MnP-type NiSi (space group Pnma), at 4.5 GPa by DFT (PBEsol) -> mean density of states in a window of roughly ±0.2 eV centred on EF 0.245 states/eV per atom